We ran PBE0-D3(BJ)/SMD//B3LYP-D4 on the aqueous cleavage of the Al-O bond of Al(OH)2(H2O)-OSi(OH)3 (a cluster model of a silicate of Al) by two HF (3 further explicit waters, etchant at 1 mol/L, its parts already together, a path on which the metal first binds the new group) (remark: this method missed its lab check; the metal has fewer neighbors than in many solids, so may react far more easily than its film; the metal may hold too few waters; ωB97M-V's barriers on metals are below measured ones; forms with a further bridge, which can be much lower, were left out) and found that its overall free-energy barrier ΔG‡ (25 °C, largest climb from the reactants or any earlier minimum) is 39.9 kJ/mol and its lg(k/s⁻¹) per bond from Eyring theory at 25 °C and c(preassociated etchant) = 1 mol/L is 5.8. When the gas-phase dissociative electron attachment e⁻ + SOF2 → SOF⁻ + F is calculated with PBE0-D3(BJ)//ωB97X-D3(BJ) (remark: not checked against measurements), the reaction threshold energy from thermochemistry at 0 K is 2.66 eV. When the reaction O-H* + Ru(acac)2(CO)2 → O-Ru(acac)(CO)2* + Hacac (Ru(acac)2(CO)2 = bis(acetylacetonato)dicarbonylruthenium) on methylated amorphous SiO2 (a model of SiOCH), with 2.8 Si-CH3 and 1.4 OH per nm² (1.45 nm² cell, gas at 10 Pa) is calculated with transition-state theory on ωB97M-V//r2SCAN+rVV10 (remark: r2SCAN+rVV10 missed its lab check on sticking probabilities; one patch of a glass that a learned potential made; the product can fall back, so it assumes a further step that takes 1 s; the slab may have a lower form), the log10 of net reaction events per site per second at 150 °C, disregarding competing reactions is -9.0, the log10 of net reaction events per site per second at 250 °C, disregarding competing reactions is -9.0, the log10 of net reaction events per site per second at 350 °C, disregarding competing reactions is -7.3 and the log10 of net reaction events per site per second at 450 °C, disregarding competing reactions is -6.1. When AgCuO2 (space group C2/m) (r2SCAN structure, axes b < c < a) is calculated with r2SCAN + Boltzmann transport with a constant mean free path (remark: not checked against measurements; its Fermi surface is small, so slight doping could change this greatly; it has a gap, or nearly one, in some functional, so may be no metal; the lattice has imaginary phonons at 295 K in one or more functionals), the transverse Lorentz-force magnetoresistance Δρ/ρ (mean over three axes, B × MFP = 100 T nm) is 2.1 %, the transverse Lorentz-force magnetoresistance Δρ/ρ (mean over three axes, B × MFP = 1000 T nm) is 100 %, the longitudinal orbital MR ratio [ρ(B) − ρ(0)]/ρ(0) at Bℓ = 100 T nm, three-axis mean is 0.61 % and the longitudinal orbital MR ratio [ρ(B) − ρ(0)]/ρ(0) at Bℓ = 1000 T nm, three-axis mean is 17 %.